DFT results

r2SCAN+rVV10 predicts that Tl2PdBr2Cl2 (space group Cmmm) has a ΔEf of -0.87 eV/atom.